DFT results

the reaction of [Zn(H2O)6]²⁺ with C3H4N2 in water to give [Zn(C3H4N2)(H2O)5]²⁺ and H2O (ligand, in any protonation state: imidazole) was studied in ωB97M-V/SMD//B3LYP-D4 with no outer waters (remark: this method missed its lab check; the method's mean absolute error on like measurements is 8.1 log units), where its log K for binding at 25 °C equals 2.8 and its standard-state reaction Gibbs free energy (25 °C) equals -16.1 kJ/mol.